DFT results

- InCdAsTe (No. 31): r2SCAN+rVV10 ρ 5.72 g/cm3, formation energy ΔE$_{cp}$ relative to the most competing phases 26 meV per atom, cohesive energy 2.79 eV per atom
- RuSeS (No. 31), (110) slab: r2SCAN surface formation energy 0.93 J m⁻²
- ZnBe2S3 (Cc): r2SCAN electron DOS mass 0.44 mₑ, hole density-of-states effective mass 1.39 mₑ, smallest splitting between the lowest and next conduction bands near the conduction band minimum 1.03 eV, smallest principal value of the conduction-band effective mass tensor 0.31 mₑ, effective electron mass m$_n$* in the direction of largest mass 0.78 mₑ, absolute CBM offset between spin channels 0.00 eV
- Bi2O2SeCl (P4/nmm), (001) surface: r2SCAN+rVV10 work function 4.74 eV
- TaNdO$_4$ (No. 23): PBEsol ρ 7.70 g/cm3
- AlGe2AsO8 (C2/c): r2SCAN+rVV10, averaged at 300 K average hole effective mass 2.17 mₑ
- ThGeO (No. 47): r2SCAN net spin moment 0.00 μ_B/atom
- rhombohedral BiAlO3 (R3c), (11-20) surface, slab: large: the study of adsorption in HSE06+D4 (starting from r2SCAN's structures) E$_{ads}$ of OH (HSE06+D4) 1.18 eV
- GaHfRh$_2$ (No. 139), (101) slab: r2SCAN work function 4.58 eV
- AlIn$_7$P$_8$ (No. 216), (311) slab: r2SCAN+rVV10 surface formation energy 1.07 J m⁻²
- Y2WO6 (P2/c), (102) surface: r2SCAN surface formation energy 1.18 J m⁻²
- Si$_3$S$_5$ (No. 2): r2SCAN+rVV10 ΔE$_f$ -0.54 eV per atom